Simulation summary

Ta on Hf's site in HfZrO4 [Pc] (net spin 0 μB at charge -3 and 1 μB at charge -4) was studied in HSE06 + one-dimensional multiphonon theory (remark: the repulsion is overstated; such values missed their lab check badly, and real capture can be far faster), where its direct nonradiative multiphonon electron capture cross section at T = 300 K, initial charge state -3 equals 1.6e-22 cm², its direct nonradiative multiphonon electron capture cross section at T = 450 K, initial charge state -3 equals 5e-21 cm², its electron capture coefficient Cn at 300 K by direct multiphonon capture, initial charge state -3 equals 1.4e-15 cm³/s and its activation energy of the electron capture cross-section near 300 K, charge state -3 equals 0.25 eV. A complex of a W-for-In substitution and a Ga vacancy in InGaZnO₄ [P2/m] (with its cations ordered, on the In site with 6 O neighbours at a mean 2.19 Å, net spin 0 μB at charge 0 and 1 μB at charge -1, in a metastable form at charge 0) was studied in r2SCAN + one-dimensional multiphonon theory with HSE06 coupling (remark: the same atoms are lower as another defect; one charge would lose its carrier to a band; such values missed their lab check badly, and real capture can be far faster), where its direct nonradiative multiphonon electron capture cross section at T = 300 K, initial charge state 0 equals 7.1e-22 cm². Within r2SCAN + one-dimensional multiphonon theory with HSE06 coupling, a complex of a F-for-N substitution and H in an interstitial position in hexagonal GaN (net spin 0 μB at charge +3 and 1 μB at charge +2) (remark: one charge is never the lowest (negative U); the pair isn't bound at some charges; one vibration describes it poorly; from an extrapolated curve; near or past the s-wave limit, so it only shows fast capture; such values missed their lab check badly, and real capture can be far faster) is found to have a direct nonradiative multiphonon electron capture cross section at T = 300 K, initial charge state +3 of 7.5e-13 cm². Within r2SCAN + one-dimensional multiphonon theory with HSE06 coupling, an O vacancy in hexagonal GeO₂ (net spin 1 μB at charge +1 and 0 μB at charge 0, in a metastable form at charge 0) (remark: one charge is never the lowest (negative U); near or past the s-wave limit, so it only shows fast capture; such values missed their lab check badly, and real capture can be far faster) is found to have a direct nonradiative multiphonon electron capture cross section at T = 300 K, initial charge state +1 of 1e-12 cm². Within DD-r2SCAN + one-dimensional multiphonon theory with HSE06 coupling, a complex of a Si vacancy and F in an interstitial position in 4H-SiC [P6₃mc] (on the quasi-cubic site of Si, net spin 1 μB at charge -2 and 0 μB at charge -3) (remark: such values missed their lab check badly, and real capture can be far faster) is found to have a direct nonradiative multiphonon electron capture cross section at T = 300 K, initial charge state -2 of 4.9e-19 cm². A complex of Zn on a lattice site and Cu in an interstitial position in diamond cubic Si [Fd3̄m] (net spin 1 μB at charge 0 and 0 μB at charge -1) was studied in HISS + one-dimensional multiphonon theory with HSE06 coupling (remark: from an extrapolated curve; other routes probably dominate; such values missed their lab check badly, and real capture can be far faster), where its hole trapping cross-section at 300 K, direct multiphonon mechanism, trap charge -1 before capture equals 5.3e-17 cm². Within HSE06 + one-dimensional multiphonon theory, a complex of a Ge-for-Al substitution and an O vacancy in α-Al₂O₃ (net spin 0 μB at charge +3 and 1 μB at charge +2, in a metastable form at charge +3) (remark: one charge is never the lowest (negative U); the pair isn't bound at some charges; the repulsion is overstated; such values missed their lab check badly, and real capture can be far faster) is found to have a hole trapping cross-section at 300 K, direct multiphonon mechanism, trap charge +2 before capture of 1.2e-22 cm², a hole trapping cross-section at 150 K, direct multiphonon mechanism, trap charge +2 before capture of 2.4e-24 cm², a hole trapping cross-section at 450 K, direct multiphonon mechanism, trap charge +2 before capture of 8.4e-22 cm², a direct multiphonon hole capture coefficient at 300 K for the defect in charge state +2 of 9.6e-16 cm³/s and an activation energy of the hole capture cross section near 300 K for charge state +2 of 0.13 eV. A complex of Al on a lattice site and Ga on a lattice site in α-Ge (net spin 1 μB at charge -1 and 0 μB at charge -2) was studied in HISS + one-dimensional multiphonon theory with HSE06 coupling (remark: the pair isn't bound at some charges; from an extrapolated curve; other routes probably dominate; such values missed their lab check badly, and real capture can be far faster), where its hole trapping cross-section at 300 K, direct multiphonon mechanism, trap charge -2 before capture equals 5e-14 cm².